DFT results

vdW-DF2 run on Mg2SnSiO6 in R3 finished: Voigt–Reuss–Hill shear modulus = 83.61 GPa, VRH Young's modulus = 210.9 GPa, Γ-point frequency of the computational cell's topmost phonon branch = 654.7 1/cm, mixing enthalpy with respect to R-3 MgSiO3 and R-3 MgSnO3 = 38.54 meV per atom, Poisson's ratio (Hill) = 0.261, longitudinal sound speed in the polycrystalline material = 7.538 km/s
PET-OMat-S (machine-learned potential) run on CsYIn2Br6 in R3 finished: Voigt–Reuss–Hill shear modulus = 2.12 GPa, VRH Young's modulus = 5.96 GPa, c11 = 14.33 GPa, c12 = 12.05 GPa, c13 = 8.00 GPa, c33 = 12.35 GPa
PET-OMAD-S (machine-learned potential) run on TiSi2C3 in Pmm2 finished: Voigt–Reuss–Hill shear modulus = 88.12 GPa, VRH Young's modulus = 229.3 GPa, Poisson's ratio (Hill) = 0.301, longitudinal sound speed in the polycrystalline material = 9.470 km/s, polycrystalline shear wave velocity = 5.052 km/s, Debye temperature (elastic) = 750.4 K
PET-OMAD-S (machine-learned potential) run on Ti2PtAgAl2 in P-6m2 finished: Voigt–Reuss–Hill shear modulus = 49.06 GPa, VRH Young's modulus = 131.7 GPa, c11 = 245.3 GPa, c12 = 117.5 GPa, c13 = 87.41 GPa, c33 = 193.5 GPa
PET-OMAD-S (machine-learned potential) run on SrSc3Zn2 in P4/mmm finished: Voigt–Reuss–Hill shear modulus = 26.75 GPa, VRH Young's modulus = 66.89 GPa, c11 = 74.99 GPa, c12 = 26.95 GPa, c13 = 32.26 GPa, c33 = 69.27 GPa
r2SCAN+D3(BJ) run on TaV3S4Se4 in P3m1 (remark: doubtful) finished: Voigt–Reuss–Hill shear modulus = 28.14 GPa, VRH Young's modulus = 70.32 GPa, c11 = 160.8 GPa, c12 = 44.64 GPa, c13 = 11.80 GPa, c33 = 47.41 GPa
GGA-PBEsol run on Rb3MoO3F3 in R3 finished: Voigt–Reuss–Hill shear modulus = 12.63 GPa, VRH Young's modulus = 33.47 GPa, c11 = 54.12 GPa, c12 = 29.33 GPa, c13 = 23.75 GPa
GGA-PBEsol run on InGaAlN3 in P3m1 finished: Voigt–Reuss–Hill shear modulus = 82.01 GPa, VRH Young's modulus = 211.6 GPa, c11 = 297.9 GPa, c12 = 105.7 GPa, c13 = 87.40 GPa
PET-OMat-S (machine-learned potential) run on FeCu4In in F-43m (remark: not the ground state) finished: Voigt–Reuss–Hill shear modulus = 34.21 GPa, VRH Young's modulus = 93.04 GPa, c11 = 144.0 GPa, c12 = 94.04 GPa, c44 = 42.20 GPa, Poisson's ratio (Hill) = 0.360
PET-OMat-S (machine-learned potential) run on Zr4PdHg in P4/mmm finished: Voigt–Reuss–Hill shear modulus = 37.57 GPa, VRH Young's modulus = 100.4 GPa, c11 = 160.4 GPa, c12 = 64.71 GPa, c13 = 90.45 GPa, c33 = 113.1 GPa
MACE-MPA-0 (machine-learned potential) run on MnZnSe2 in R-3m (remark: not the ground state) finished: Voigt–Reuss–Hill shear modulus = 28.03 GPa, VRH Young's modulus = 74.33 GPa, c11 = 109.8 GPa, c12 = 50.33 GPa, c13 = 50.49 GPa, c33 = 118.4 GPa
PET-OMAD-S (machine-learned potential) run on AlB2N3 in Imm2 finished: Voigt–Reuss–Hill shear modulus = 205.1 GPa, VRH Young's modulus = 497.1 GPa, Poisson's ratio (Hill) = 0.212, Vickers hardness predicted by an empirical model = 30.98 GPa, longitudinal sound speed in the polycrystalline material = 12.74 km/s, polycrystalline shear wave velocity = 7.704 km/s
GGA-PBEsol run on indium(III) arsenide in P4_2/mnm finished: Voigt–Reuss–Hill shear modulus = 18.53 GPa, VRH Young's modulus = 49.57 GPa, c11 = 67.17 GPa, c12 = 41.68 GPa, c13 = 36.61 GPa, c33 = 96.60 GPa; vs observed: InAs (F-43m): shear modulus = 28 GPa, Young's modulus = 74 GPa
PET-OMat-S (machine-learned potential) run on SrAg2Se2 in P-3m1 finished: Voigt–Reuss–Hill shear modulus = 14.20 GPa, VRH Young's modulus = 38.86 GPa, c11 = 78.73 GPa, c12 = 37.53 GPa, c13 = 33.16 GPa, c33 = 76.49 GPa
PET-MAD-S 1.6 (machine-learned potential) run on MgZn2C3N6 in C2/m finished: Voigt–Reuss–Hill shear modulus = 39.72 GPa, VRH Young's modulus = 106.5 GPa, Γ-point frequency of the computational cell's topmost phonon branch = 2037 1/cm, mixing enthalpy with respect to R-3m MgCN2 and R-3m ZnCN2 = 3.315 meV per atom, Poisson's ratio (Hill) = 0.341, longitudinal sound speed in the polycrystalline material = 6.787 km/s
PET-OMAD-S+D3(BJ) (machine-learned potential) run on LiBeZrAu in F-43m finished: Voigt–Reuss–Hill shear modulus = 32.32 GPa, VRH Young's modulus = 89.37 GPa, c11 = 147.5 GPa, c12 = 116.7 GPa, c44 = 52.80 GPa, Poisson's ratio (Hill) = 0.383
DFT-LDA run on SnSiSe3 in R-3 finished: Voigt–Reuss–Hill shear modulus = 19.66 GPa, VRH Young's modulus = 51.23 GPa, c11 = 98.91 GPa, c12 = 53.11 GPa, c13 = 31.04 GPa, c33 = 35.73 GPa
GGA-PBEsol run on CsKAg2ZrS4 in P2 finished: Voigt–Reuss–Hill shear modulus = 9.88 GPa, VRH Young's modulus = 26.30 GPa, Γ-point frequency of the computational cell's topmost phonon branch = 372.8 1/cm, mixing enthalpy with respect to C222 K2Ag2ZrS4 and C222 Cs2Ag2ZrS4 = 2.897 meV per atom, Poisson's ratio (Hill) = 0.331, longitudinal sound speed in the polycrystalline material = 3.063 km/s
PET-MAD-S 1.6 (machine-learned potential) run on Sc4Ga2CN in P-3m1 finished: Voigt–Reuss–Hill shear modulus = 60.56 GPa, VRH Young's modulus = 149.0 GPa, c11 = 173.6 GPa, c12 = 60.20 GPa, c13 = 36.67 GPa, c33 = 213.6 GPa
PET-OMat-S (machine-learned potential) run on BaZnS2 in R-3m finished: Voigt–Reuss–Hill shear modulus = 5.04 GPa, VRH Young's modulus = 14.17 GPa, c11 = 31.05 GPa, c12 = 16.68 GPa, c13 = 21.89 GPa, c33 = 60.11 GPa
MACE-MPA-0 (machine-learned potential) run on SrSb2Sc2O7 in R32 finished: Voigt–Reuss–Hill shear modulus = 12.31 GPa, VRH Young's modulus = 33.29 GPa, c11 = 80.79 GPa, c12 = 51.18 GPa, c13 = 21.02 GPa, c33 = 35.83 GPa
PET-OMat-S (machine-learned potential) run on CdBeZn2S4 in P3m1 finished: Voigt–Reuss–Hill shear modulus = 27.74 GPa, VRH Young's modulus = 73.10 GPa, c11 = 99.50 GPa, c12 = 47.86 GPa, c13 = 41.18 GPa, c33 = 147.1 GPa
PET-MAD-S 1.6 (machine-learned potential) run on Ag2CdGeSe4 in I-4 finished: Voigt–Reuss–Hill shear modulus = 12.51 GPa, VRH Young's modulus = 34.56 GPa, c11 = 60.23 GPa, c12 = 43.99 GPa, c13 = 43.14 GPa, c33 = 55.82 GPa
SevenNet-l3i5 (machine-learned potential) run on ordered PdIn0.5Ga0.5 in P4/mmm finished: Voigt–Reuss–Hill shear modulus = 11.78 GPa, VRH Young's modulus = 34.23 GPa, c11 = 129.8 GPa, c12 = 124.9 GPa, c13 = 110.8 GPa, c33 = 134.0 GPa
GGA-PBEsol run on BaBi2O6 in P-31m finished: Voigt–Reuss–Hill shear modulus = 30.77 GPa, VRH Young's modulus = 81.20 GPa, c11 = 153.9 GPa, c12 = 83.93 GPa, c13 = 44.63 GPa
PET-MAD-S 1.6 (machine-learned potential) run on K2LiIrCl6 in I4/m finished: Voigt–Reuss–Hill shear modulus = 10.33 GPa, VRH Young's modulus = 27.67 GPa, c11 = 49.88 GPa, c12 = 12.59 GPa, c13 = 23.67 GPa, c33 = 39.31 GPa
GGA-PBEsol run on CuAgIn2S4 in I-4 finished: Voigt–Reuss–Hill shear modulus = 20.74 GPa, VRH Young's modulus = 56.58 GPa, Γ-point frequency of the computational cell's topmost phonon branch = 314.9 1/cm, mixing enthalpy with respect to I-42d CuInS2 and I-42d AgInS2 = 3.836 meV per atom, Poisson's ratio (Hill) = 0.364, longitudinal sound speed in the polycrystalline material = 4.432 km/s
EAM (force field) run on Ti3Mo2 in R-3m finished: Voigt–Reuss–Hill shear modulus = 67.55 GPa, VRH Young's modulus = 175.4 GPa, c11 = 257.3 GPa, c12 = 103.3 GPa, c13 = 78.73 GPa, c33 = 268.0 GPa
SevenNet-l3i5+D3(BJ) (machine-learned potential) run on Al2Ge4O11 in P-1 finished: Voigt–Reuss–Hill shear modulus = 30.19 GPa, VRH Young's modulus = 74.15 GPa, Poisson's ratio (Hill) = 0.228
GGA-PBEsol run on SrLaPd6Au4 in Immm finished: Voigt–Reuss–Hill shear modulus = 54.40 GPa, VRH Young's modulus = 143.7 GPa, Γ-point frequency of the computational cell's topmost phonon branch = 240.0 1/cm, mixing enthalpy with respect to P6/mmm SrPd3Au2 and P6/mmm LaPd3Au2 = -5.468 meV per atom, Poisson's ratio (Hill) = 0.320, longitudinal sound speed in the polycrystalline material = 4.137 km/s
PET-MAD-S 1.6 (machine-learned potential) run on V4Rh4Zn3In in I4mm (remark: doubtful: the cell is unstable against strain in DFT) finished: Voigt–Reuss–Hill shear modulus = 58.11 GPa, VRH Young's modulus = 151.3 GPa, Poisson's ratio (Hill) = 0.302, longitudinal sound speed in the polycrystalline material = 4.763 km/s, polycrystalline shear wave velocity = 2.539 km/s, Debye temperature (elastic) = 348.6 K
SevenNet-0+D3(BJ) (machine-learned potential) run on ScHfSbO6 in P312 finished: Voigt–Reuss–Hill shear modulus = 74.96 GPa, VRH Young's modulus = 193.1 GPa, c11 = 305.5 GPa, c12 = 146.0 GPa, c13 = 101.1 GPa, c33 = 158.3 GPa